Simulation summary

With TASK, we obtain for an Al vacancy near the SiO2/polar-Al0.25Ga0.75N interfaces (3.1 Å into the Al0.25Ga0.75N from interface 1, the metal face, (0001), of Al0.25Ga0.75N against SiO2, site bonded to 4 N) (remark: one site in one model; the defect moves or rebonds away from this site; not converged with the cell's size; a broken-symmetry spin state; the same calculation in HSE06 missed its lab check) a U_eff (q = +2) of -0.71 eV.
With TASK, we obtain for an extra hydrogen atom in an interstitial position near the SiO2/SiC(1-100) boundary (4H polytype) (1.8 Å into the 4H-SiC from interface 2, bonded to 1 Si at charge +1, bonded to 1 Si at charge -1) (remark: one site in one model; includes a wider rearrangement of the stack; involves a charge that breaks a bond of the interface's own; the defect moves or rebonds away from this site; the same calculation in HSE06 missed its lab check) a U_eff (q = 0) of 1.50 eV.
Calculations on W_Hf defect near the interface between amorphous HfO2 and the amorphous SiO2 beneath it (0.3 Å from interface 2 in a-HfO2, coordinated by 7 O) with TASK (remark: one site in one model; not converged with the cell's size; the same calculation in HSE06 missed its lab check) yield a U_eff (q = +1) of 0.62 eV and a U_eff (q = 0) of 1.36 eV.
Calculations on Zn_Hf defect near the interface between amorphous HfO2 and the amorphous In3GaZn2O8 beneath it (2.0 Å from interface 1 in a-HfO2, coordinated by 8 O) with HISS (remark: one site in one model; includes a wider rearrangement of the stack; involves a charge at which the stack's own anions bond to each other; not converged with the cell's size; the same calculation in HSE06 missed its lab check) yield a U_eff (q = +1) of -1.25 eV, a U_eff (q = 0) of 1.12 eV and a U_eff (q = -1) of -0.40 eV.
Calculations on As-for-Ga substitution near the interface of Al2O3 with As-terminated In0.5Ga0.5As(001) (5.4 Å into the In0.5Ga0.5As from interface 2, lower As-terminated (001) In0.5Ga0.5As surface against Al2O3, 4 As nearest neighbours) with TASK (remark: one site in one model; the same calculation in HSE06 missed its lab check) yield a U_eff (q = +1) of 0.30 eV and a U_eff (q = 0) of 0.78 eV.
Calculations on interstitial B near the interface of HfO2/SiO2 on Si(001) (model 2) (0.0 Å into the amorphous SiO2 from interface 3, the second interface of SiO2 with HfO2, bonded to 2 O at charge +3, bonded to 2 Hf + 1 O at charge -1) with HSE (remark: one site in one model; a lower electronic state wasn't relaxed; includes a wider rearrangement of the stack; the defect moves or rebonds away from this site; a little of the charge lies in the stack's own bands; not converged with the cell's size; has a partly filled orbital; its depth differs with its charge; this method missed its lab check) yield a U_eff (q = 0) of -1.85 eV.
Calculations on an O interstitial near where SiO2 meets the (1-100) face of GaN (5.4 Å into the GaN from interface 1, bonded to 4 Ga at charge +2, bonded to 1 Ga + 1 N at charge 0) with TASK (remark: one site in one model; includes a wider rearrangement of the stack; the defect moves or rebonds away from this site; the same calculation in HSE06 missed its lab check) yield a U_eff (q = +1) of 0.07 eV.
With HISS, we obtain for near-interface Ga vacancy in a pseudomorphic Al0.25Ga0.75N/GaN(0001) heterostructure (depth 4.2 Å in GaN, interface 2 = N-polar (000-1) GaN meeting Al0.25Ga0.75N, 4 N nearest neighbours) (remark: one site in one model; the defect moves or rebonds away from this site; includes a wider rearrangement of the stack; the same calculation in HSE06 missed its lab check) a U_eff (q = +3) of 1.17 eV.